1. TiSi₂O₆ in the amorphous state, one CH4 molecule, at rest in the lowest-energy site of one cell, centered 2.75 Å from the nearest atom of the pristine glass, shortest contact H–O 2.48 Å: r²SCAN+rVV10 (remark: a learned potential made the glass; bonds of the glass change; counted from a lower form of the glass) harmonic wavenumber of the guest with the glass held still (7th highest mode) 1350 cm-1, harmonic wavenumber of the guest with the glass held still (8th highest mode) 1320 cm-1, harmonic wavenumber of the guest with the glass held still (9th highest mode) 1300 cm-1, harmonic wavenumber of the guest with the glass held still (10th highest mode) 360 cm-1, harmonic wavenumber of the guest with the glass held still (11th highest mode) 300 cm-1, harmonic wavenumber of the guest with the glass held still (12th highest mode) 270 cm-1
2. NH₂NH adsorbed on the Ir(111) surface precovered with 2.9 × 10^14 CH₂CHCH₂/cm², A = 1.03 nm²: r²SCAN+rVV10//rev-vdW-DF2 (remark: the same calculation in rev-vdW-DF2 missed its lab check on clean surfaces; the layer rearranges into a higher form than its reference, and a lower one may exist) formation energy (against NH3(g) and H2(g)) 0.88 eV, change in adsorption energy from the clean surface (positive if weaker) 0.60 eV
3. tetragonal SnO, Na–Y complex (Na_Sn–Y_Sn), net charge 0 e: r²SCAN (remark: such values missed their lab check, which had only other elements) initial-state Sn 3d binding-energy shift from the perfect crystal (mean over 2 atoms 3.2 Å from the defect's centre, the lower in value of 2 sorts there) -0.24 eV, initial-state Sn 3d binding-energy shift from the perfect crystal (mean over 2 atoms 3.2 Å from the defect's centre, the higher in value of 2 sorts there) -0.17 eV, initial-state Sn 3d binding-energy shift from the perfect crystal (one atom 4.1 Å from the defect's centre) -0.23 eV, initial-state Sn 3d binding-energy shift from the perfect crystal (one atom 4.2 Å from the defect's centre) -0.08 eV, initial-state Sn 3d binding-energy shift from the perfect crystal (one atom 4.8 Å from the defect's centre) 0.19 eV, initial-state Sn 3d binding-energy shift from the perfect crystal (one atom 5.0 Å from the defect's centre) -0.22 eV
4. Ta (No. 229), randomly distributed substitutional Ni on Ta sites, N_defects/N_sites = 3.0/100: r²SCAN on PBEsol geometries rough share of the projected density of states at the Fermi level (on Ta) 98 %, rough share of the projected density of states at the Fermi level (on Ni) 2 %
5. amorphous ternary oxide containing indium and gallium in a mole ratio of 1 to 2, Ga atom (bonded to 4 O; 3.67 Å from the defect) at interstitial H (charge -1; as a hydroxyl; nearest metals Ga at 2.5 Å, Ga at 2.5 Å, Ga at 2.5 Å, Ga at 2.6 Å and In at 2.8 Å): LAK on r²SCAN geometries (remark: such values missed their lab check; a learned potential made the glass; metals trap two of the electrons, and in HSE06 such forms are almost never as stable as charge +1; includes a lasting rearrangement of the glass) quadrupole coupling C_Q of ⁷¹Ga 14.6 MHz
6. a single Nb adatom at a B step (with a triangular microfacet) of Al(111): r²SCAN+rVV10 (remark: this method missed its lab check on metal adatoms; the adatom is metastable, as it's lower once it enters or rearranges the surface; the adatom is partly embedded, or the surface buckles under it) adsorption energy at the step's foot, from the free atom (negative if bound) -5.098 eV
7. monoclinic ZrO₂, Ta–Y complex (Ta_Zr–Y_Zr), charge -1, spin 1/2, about C1 symmetry, nucleus: Zr with 7 O at 2.01 to 2.31 Å, 3.93 Å from the atom with the most spin: PBEsol on HSE06 geometries net spin on the atom (in its Voronoi cell) 0.043 electrons
8. Nb_W+P_Se complex, two substituents on neighbouring sites, in isolated free-standing monolayer 2H-WSe₂: r²SCAN+rVV10 (remark: depends on the cell's size; such values missed their lab check) transition level above valence band (0/-1) 0.48 eV, transition level below conduction band (0/-1) 1.22 eV, transition level relative to the vacuum level (0/-1) -4.86 eV